Computed values

When Cs3BeF5 (No. 140) is calculated with r2SCAN, the volume per atom is 20.5 A^3/atom.

When barium orthotellurate (No. 14) is calculated with r2SCAN, the electron effective mass m* is 0.66 mₑ.

We ran r2SCAN on Ti2NiCu3 (No. 70) and found that its modulus of the nickel nuclear quadrupole coupling e²Qq/h is 3.40 MHz and its highest ν_NQR(Ni) is 1.76 MHz.

We ran r2SCAN+rVV10 shifted to the HSE06 gap on RbK2CdCl5 (No. 71) and found that its direct optical absorption onset E_onset at 1 μm⁻¹ is 5.37 eV, its calculated E_onset − E_g is 0.34 eV, its direct optical absorption onset E_onset at 10 μm⁻¹ is 6.09 eV, its direct-transition absorption coefficient α(589 nm) is 0.00 per μm and its ideal solar cell efficiency for a 0.5 μm thick absorber with direct absorption only is 0.0 %.

When AgMgIrF6 (No. 163) is calculated with r2SCAN, the incompressibility is 56 GPa.

When NbPdPtAl (P4mm) is calculated with r2SCAN, the intraband plasma frequency is 5.68 eV, the root mean square (RMS) electron velocity on the Fermi surface is 5.97 ×10⁵ m/s, the resistivity–mean free path product (ρλ) is 9.71 ×10⁻¹⁶ Ω m², the smallest principal plasma frequency is 4.71 eV, the maximum plasma frequency is 6.10 eV and the ρλ along the most favorable axis is 8.27 ×10⁻¹⁶ Ω m².

We ran r2SCAN on BaPm2PtO5 (P4/mbm) (remark: 4f levels left out) and found that its hull distance is 0.0 meV/atom, its crystallographic density D_x is 8.69 g cm⁻³ and its formation energy per atom including spin-orbit coupling is -2.886 eV atom⁻¹.

When Hf4MnRu3 (No. 47) is calculated with r2SCAN, the DOS(E_F) (with SOC) is 0.32 per eV per atom and the cohesive energy with SOC is 6.36 eV atom⁻¹.